## one P atom on free-standing monolayer 1H-MoS$_2$ with O in place of one S of the upper face
r2SCAN+rVV10 results
remark: not checked against measurements
further energy gain over its best ordinary site (at a site where it displaces an atom of the sheet, at coarser settings): 1.76 eV